DFT results

vdW-DF-cx+U gives Sb incorporated on the S sublattice (next to 1 Mg and 3 Zn) in MgZn2S3 (#31) (1-in-12 replacement) (remark: doubtful) a net spin moment of the cell of 0.335 μB and a largest spin moment on one atom of 0.084 μB. PBEsol+DMFT gives a (100)-oriented surface of La2Ni4P3 (#119) (3.9-Å-thick slab) a largest lasting moment of a d shell in the paramagnet of 0.153 μB, a largest instantaneous moment of a d shell of 1.016 μB and a mass enhancement of the quasiparticles of 1.225.